First-principles data

r2SCAN run on Cu2PdSn [Pmn21] finished: theoretical band gap = 0.00 eV
HSE06@PBE run on Zn2GeSe2S2 [Fmm2], 1 + 1 superlattice finished: theoretical band gap = 2.82 eV
PBEsol run on rock-salt HfC finished: theoretical band gap = 0.00 eV
HSE06@PBE run on Zn4TeSeS2 [Cm, #8], 1 + 1 superlattice finished: theoretical band gap = 1.81 eV